Simulation summary

α-cristobalite SiO2(101) with 4.9 Q3 silanols (single Si-OH) per nm², reaction O-SiMe3* + Al2Me6 → O-Al2Me5* + SiMe4 (inhibitor's displacement; following O-H* + SiMe3(NMe2) → O-SiMe3* + HNMe2; the grafted Si is bonded to one O of the surface), A = 1.63 nm² per surface cell; r2SCAN+rVV10; q_Bader of the reacting O atom at the TS: -1.70 e; q_Bader of the reacting Si atom at the TS: 2.83 e; q_Bader of the reacting Al atom at the TS: 2.44 e